Computed values

1. monoclinic MnCsS2 (space group No. 15): r2SCAN+rVV10 shifted to the HSE06 gap refractive index at 589 nm (along b) 1.89, refractive index at 589 nm (nearly perpendicular to the bc plane) 2.27, refractive index at 589 nm (at 9° from c) 2.41
2. trigonal Fe2AgCsI8 (space group No. 147): r2SCAN+U+rVV10 shifted to the HSE06 gap refractive index at 589 nm (across c) 3.18, refractive index at 589 nm (along c) 2.93